Calculated properties

Crystal  Space group  Case  Theory  Remark  Result
Rh2In9  P21/c  (001) surface, 14.5 Å film  r²SCAN  -  density of states within about 0.2 eV of the Fermi energy 0.335 states/eV per atom
Au$_3$In$_4$Sn$_2$  I-4m2, #119  -  r2SCAN-L  doubtful  density of states within about 0.2 eV of the Fermi energy 0.327 states/eV per atom
Nb$_3$PdS$_6$  R-3, #148  -  HSE06  -  density of states within about 0.2 eV of the Fermi energy 0.605 states/eV per atom
CdSnSeTe  R3m  sheet, 4 layers  vdW-DF-C09  -  density of states within about 0.2 eV of the Fermi energy 0.120 states/eV per atom
BaMgPt$_2$Al (100) surface  I-4m2, #119  4.3 Å thick  r2SCAN+SOC  doubtful  density of states within about 0.2 eV of the Fermi energy 0.523 states/eV per atom
FeIr$_2$Rh  -  (100)-oriented film, ~8 Å thick ({110} of the parent tetragonal lattice), outermost Fe replaced by Cr  PBEsol  -  density of states within about 0.2 eV of the Fermi energy 1.250 states/eV per atom; spin polarization P close to the Fermi level 17.28 %; maximum spin magnetic moment on a single atom 2.497 μB
MgW4Ir5  P4/mmm  (110) surface, 3.9 Å film  rev-vdW-DF2  -  density of states within about 0.2 eV of the Fermi energy 0.918 states/eV per atom
Y2CuSe  Cmcm  -  PBEsol  -  density of states within about 0.2 eV of the Fermi energy 0.619 states/eV per atom; Voigt–Reuss–Hill shear modulus 33.52 GPa; VRH Young's modulus 88.16 GPa; Poisson's ratio ν$_H$ in the Hill approximation 0.315; polycrystalline longitudinal elastic wave velocity v$_l$ 4.551 km s⁻¹; transverse elastic wave velocity in the polycrystal 2.365 km s⁻¹
BaMgAgGa (11-20) surface  R3m, #160  7.0 Å thick  LDA  -  density of states within about 0.2 eV of the Fermi energy 0.776 states/eV per atom
PtTe$_5$  P2/m, #10  -  vdW-DF3-opt2  -  density of states within about 0.2 eV of the Fermi energy 0.276 states/eV per atom
Nb$_5$C$_2$ (001) surface  C2/c, #15  13.6 Å thick  r²SCAN  -  density of states within about 0.2 eV of the Fermi energy 0.536 states/eV per atom
Sc$_3$BiTe$_2$ (001) surface  I4/mmm, #139  8.8 Å thick  r²SCAN  -  density of states within about 0.2 eV of the Fermi energy 0.588 states/eV per atom
Ir$_4$Ni (10-11) surface  R-3m, #166  4.6 Å thick  vdW-DF  -  density of states within about 0.2 eV of the Fermi energy 1.768 states/eV per atom
Cr$_4$Ni (010) surface  Fmmm, #69  7.7 Å thick  vdW-DF2  -  density of states within about 0.2 eV of the Fermi energy 1.222 states/eV per atom
Pt$_5$Ni (010) surface  Cmmm, #65  11.6 Å thick  PBEsol  -  density of states within about 0.2 eV of the Fermi energy 1.646 states/eV per atom; spin polarization P close to the Fermi level -32.71 %; maximum spin magnetic moment on a single atom 0.759 μB
CaMg$_2$Ir (010) surface  Cmcm, #63  10.2 Å thick  r²SCAN  doubtful  density of states within about 0.2 eV of the Fermi energy 0.483 states/eV per atom